DFT results

Compound & Symmetry & System & Theory & Remark & Result \\
\hline
amorphous HfO$_2$ with 6.7×10¹⁴ OH/cm² & - & reaction C5H13O2Si* + H2 → C5H14O2Si + H* at a full inhibitor layer of trimethoxy(propyl)silane (bound by Si(nPr)(OMe)3 + H* → SiC5H13O2* + CH4O; 2.5 per nm²), 1.19 nm² slab cell, gas phase at 10 Pa & transition-state theory on optB88-vdW//r2SCAN+rVV10 & r2SCAN+rVV10 missed its lab check on layers' densities and losses; a higher saddle may lie on the way; one patch of a glass that a learned potential made; the loss may only thin the layer; the reference surface relaxed to a lower form & common logarithm of the net per-site reaction rate in s⁻¹ at 150 °C, competition from other reactions ignored -23.1; common logarithm of the net per-site reaction rate in s⁻¹ at 250 °C, competition from other reactions ignored -18.4; common logarithm of the net per-site reaction rate in s⁻¹ at 350 °C, competition from other reactions ignored -15.2; common logarithm of the net per-site reaction rate in s⁻¹ at 450 °C, competition from other reactions ignored -12.8 \\
4H-SiC & P63mc & P on Si's site next to a vacancy of Si, 4H polytype, charge -2, spin 1/2, on the hexagonal site of Si and the quasi-cubic site of Si, about C1 symmetry, nucleus: P with 4 C at 1.70 to 1.85 Å, part of the defect, 3.73 Å from the atom with the most spin & HSE06 & - & site spin magnetisation (Voronoi-cell integration) -0.001 electrons \\
surface reaction Al(CH$_3$CH(CH$_2$)CH$_3$)2I(ads) → Al(CH$_3$CH(CH$_2$)CH$_3$)2(ads) + I(ads) on θ-CuAl$_2$(001) with Al termination & - & - & RPBE//rev-vdW-DF2 & this method puts whole depositions too far uphill & ΔE$_r$ (each adsorbed species calculated separately) -0.01 eV \\
Si-N bond-breaking reaction in wet etching of silicon nitride by aqueous F⁻ (cluster model Si(NH$_2$)$_2$F-NHSiH$_3$) & - & no further explicit waters, etchant at 1 mol/L, associative path & DLPNO-CCSD(T)/CBS//B3LYP-D4 plus ωB97M-V/SMD solvation & this method missed its lab check; the change with temperature is unreliable; with so few waters the separated reactants lie too high, so the etchant seems too reactive; ωB97M-V's Si-N barriers are far below those from measured etch rates & common logarithm of the transition-state theory (TST) rate per bond per second in 1 molar etchant at 80 °C -5.5 \\
amorphous SiCN:H dielectric whose H atomic fraction is 39% (represented by Si$_{36}$N$_{22}$C$_{28}$H$_{54}$) & - & reaction Si-H + H2 → Si-H + H2 of one molecule with one Si-H bond, at one 1.46 Å bond picked for a low product, with the attacked Si bonded to 1 H and 3 N, and the leaving H to 1 Si, at the transition state & r2SCAN+rVV10 & the glass is a bond-switching model; other bonds change too & net charge on the attacked Si by Bader partitioning 2.93 e; Bader charge of the leaving hydrogen -0.38 e; q$_{Bader}$(attacking H of the molecule) -0.44 e; Bader charge q(H) of the transferred atom 0.11 e \\
low-cristobalite SiO$_2$(101) (single-silanol coverage: 4.9 nm⁻²) & - & band of the O-H stretch of OH bonded to Si (2 modes per cell) at the reacting site before the step Hf-O-H* + ZrCl4 → Hf-O-ZrCl3* + HCl (earlier: HfCl4 binds at O-H and loses Cl as HCl, then H2O replaces the grafted group's Cl with OH, releasing HCl (three times)), slab model with a cell area of 1.6 nm² & PBEsol & - & average length of the stretching bonds 0.976 Å \\
gaseous ZnEt(OiPr)⁻ & - & doublet, anion of: ethyl(isopropoxo)zinc & ωB97X-D3(BJ) & the ion is at best metastable & central atom–ligand distance d(Zn–C) 2.036 Å; R_Zn–O 1.907 Å; θ_C-Zn-O 119 degrees \\
amorphous multicomponent oxide with In, Ga and Zn cations in a mole ratio of 1:3:2 & - & nearest metal to an H on metal at an O vacancy holding one H (charge -1; with two electrons trapped on metals) & HSE06 ΔSCF on r2SCAN geometries & not checked against measurements; a learned potential made the glass; some sites may ionize in a larger cell; some sites aren't minima in HSE06; some sites include a lasting rearrangement of the glass; most sites are probably less stable than at charge +1 & 1σ spread of the Zn 2p core-level binding-energy shift over 6 sites where that atom is Zn 0.24 eV \\
(001) germanium with a nitrided GeO$_2$ dielectric & - & O atom (bonded to 2 Ge at 1.75 to 1.76 Å with an angle of 131°; 5.4 Å into the amorphous GeO2 from the interface) in a stack & r2SCAN ΔSCF on HSE06 geometries & atoms' shifts narrowly missed their lab check; one small model of the interface & core-level shift (CLS) of O 1s from its mean binding energy at interior sites of the amorphous GeO$_2$ 0.23 eV \\
aqueous [Ce(HO2)2(H2O)5]⁺ & - & distorted tricapped trigonal prismatic, doublet, ligand bound by 2 O and 2 OH, protonated at coordinated O ×2; ligand, in any protonation state: peroxide & ωB97M-V/SMD//B3LYP-D4 with no outer waters & - & ε$_{HOMO}$ -8.182 eV; LUMO energy level (E$_{LUMO}$, potentially a diffuse state) 0.382 eV; Gibbs energy of solvation in a continuum solvent -428.4 kJ/mol; dipole moment about the center of mass 9.21 D \\
Ru & P6$_3$/mmc & Al impurity on the (0001) surface, unreconstructed, B-type step (close-packed, triangular microfacet) on the vicinal (01-19) surface, mean terrace width 10.5 Å, alternating A and B steps, one Al per 8.1 Å of step edge & PBEsol & not checked against measurements & step-edge binding energy E$_b$ (most favourable terrace site to most favourable step site, positive for attraction to the step) 0.11 eV; change in step energy per unit length on moving Al from the terrace to the step -14 meV/Å; log₁₀ of the step/terrace Boltzmann population ratio per site at 25 °C (lowest-energy site of each, dilute limit) 1.9; log₁₀ of the step/terrace Boltzmann population ratio per site at 200 °C (lowest-energy site of each, dilute limit) 1.2; log₁₀ of the step/terrace Boltzmann population ratio per site at 400 °C (lowest-energy site of each, dilute limit) 0.8 \\
LuAu3Al7 & R-3c & r2SCAN structure & PBEsol + Boltzmann transport with a constant mean free path & not checked against measurements & [ρ(B) − ρ(0)]/ρ(0) (orbital, B ⊥ J, mean of three axes, Bλ = 100 T nm) 2.3 %; [ρ(B) − ρ(0)]/ρ(0) (orbital, B ⊥ J, mean of three axes, Bλ = 1000 T nm) 53 %; longitudinal Lorentz-force magnetoresistance Δρ/ρ$_0$ (three-axis mean, B × mean free path = 100 T nm) 1.6 %; longitudinal Lorentz-force magnetoresistance Δρ/ρ$_0$ (three-axis mean, B × mean free path = 1000 T nm) 33 % \\
wurtzite Al0.67Sc0.33N with Ga on 8.33% of the cation sites & - & stress-free, one quasi-random Al28Sc16Ga4N48 cell, uniform polarization reversal through the layered hexagonal structure & r²SCAN & the same calculation in r2SCAN+rVV10 missed its lab check; real films switch at far lower fields & E$_c$,int from the path's maximum slope, forward direction 14.6 MV/cm; ideal coercive field from the steepest point of the switching energy profile, backward 14.8 MV/cm \\
amorphous Ga2O3 & - & O atom (bonded to 3 Ga; 3.57 Å from the defect) at interstitial H (charge -1; as H on metal; nearest metals Ga at 1.5 Å, Ga at 1.9 Å, Ga at 2.9 Å, Ga at 3.2 Å and Ga at 3.3 Å) & HSE06 on r2SCAN geometries & such values missed their lab check; a learned potential made the glass; usually not the lowest form at this charge & electric quadrupole coupling constant C_Q of the O-17 nucleus 5.10 MHz \\
amorphous In-Ga-Zn oxide (In:Ga:Zn = 3:1:2) & - & Ga atom (bonded to 4 O; 2.49 Å from the defect) at an O vacancy holding two H (charge +2; as one H on metal and a hydroxyl; the missing O was bonded to 2 In, 1 Ga and 1 Zn; nearest metals In at 2.0 Å, In at 2.2 Å, Ga at 2.2 Å, Zn at 2.9 Å and Ga at 3.4 Å) & HSE06 on r2SCAN geometries & such values missed their lab check; a learned potential made the glass & ⁷¹Ga quadrupole coupling C_Q (eQV_zz/h) -12.5 MHz \\
SiMe4 adsorbed on a free monolayer of MoS2, with one top S in 16 missing & - & non-dissociative adsorption, θ = 0.72 nm⁻² & RPBE-D3//r2SCAN+rVV10 & not checked against measurements & adsorption energy, negative when adsorption is favourable -0.49 eV \\
Rh(111) clean surface & - & reaction AlHMe2 → AlMe2* + H* (dissociative adsorption), 0.99 nm² simulation cell & rev-vdW-DF2//r2SCAN+rVV10 & not checked against measurements; its electronic state is in doubt; other bonds change too; r2SCAN+rVV10's magnetism here may be an artefact & E(product) − E(separated reactants) -3.09 eV \\
H + TaBr$_5$ → HBr + TaBr$_4$ (abstraction, gas phase) & - & - & transition-state theory with Eckart tunneling on PW6B95-D3(BJ)//ωB97X-D3(BJ) & not checked against measurements; strong spin-orbit coupling is left out & decadic logarithm of the reaction rate constant in cm³ per molecule per second at 100 °C in the high-pressure limit -10.6; decadic logarithm of the reaction rate constant in cm³ per molecule per second at 200 °C in the high-pressure limit -10.4; decadic logarithm of the reaction rate constant in cm³ per molecule per second at 300 °C in the high-pressure limit -10.3; decadic logarithm of the reaction rate constant in cm³ per molecule per second at 400 °C in the high-pressure limit -10.2 \\
surface reaction COOH(ads) → CO$_2$(ads) + H(ads) on ScSi(010) with mixed Sc/Si termination (c < a < b) & - & - & harmonic transition-state theory on optB88-vdW//rev-vdW-DF2 & the same calculation in rev-vdW-DF2 missed its lab check on barriers; the program warned about an electronic state & log10(k$_1$/s⁻¹), forward step, T = 200 °C 4.5; log10(k$_1$/s⁻¹), forward step, T = 300 °C 5.9; log10(k$_1$/s⁻¹), forward step, T = 400 °C 6.9; log10 k$_b$ (s⁻¹ per site, unit coverages) at 300 °C -6.4 \\
substitution equilibrium [Ce(H₂O)₈]³⁺ + Cl⁻ ⇄ [CeCl(H₂O)₇]²⁺ + H₂O in aqueous medium & - & - & ωB97M-V/SMD//B3LYP-D4 with no outer waters & this method missed its lab check; the method's mean absolute error on like measurements is 8.1 log units & decadic logarithm of the complexation constant at 25 °C 5.7; standard Gibbs free energy change for the reaction at 25 °C -32.7 kJ/mol \\
wurtzite AlN & P63mc & As on N's site, charge +2, spin 1, about Cs symmetry, nucleus: N with 4 Al at 1.85 to 1.90 Å, 3.02 Å from the atom with the most spin & r2SCAN on HSE06 geometries & - & ¹⁴N NQCC 0.26 MHz; site spin magnetisation (Voronoi-cell integration) 0.078 electrons \\
polar o-HfO$_2$ with 37.5% of the cations replaced by Ce & - & cell and ions relaxed to zero stress, single Hf$_{20}$Ce$_{12}$O$_{64}$ SQS cell & r2SCAN+rVV10 & not checked against measurements; the polar phase is strongly distorted & Hill average of the bulk modulus, K$_H$ 186 GPa; isotropic aggregate shear modulus, (G$_V$ + G$_R$)/2 83 GPa \\
Nb$_3$Cl$_8$ & P-3m1 & - & RPBE//rev-vdW-DF2 & not checked against measurements; open d shells are described poorly without a U & Gibbs free energy of formation at 200 °C from solid Nb and Cl$_2$ gas at 1 bar (harmonic approximation) -0.882 eV/atom; Gibbs free energy of formation at 300 °C from solid Nb and Cl$_2$ gas at 1 bar (harmonic approximation) -0.819 eV/atom; Gibbs free energy of formation at 400 °C from solid Nb and Cl$_2$ gas at 1 bar (harmonic approximation) -0.757 eV/atom \\
Mo(CH3C(CH2)(CH3)N)((CH3)3CN)Cl2 adsorbed on Mo(110) & - & - & rev-vdW-DF2 & - & shortest molybdenum-molybdenum bond from adsorbate to surface 2.51 Å; nearest surface Mo distance from adsorbate C 2.27 Å; nearest surface Mo distance from adsorbate H 2.04 Å; nearest surface Mo distance from adsorbate N 2.08 Å; nearest surface Mo distance from adsorbate Cl 2.58 Å; adsorbate C–H bond length 1.15 Å \\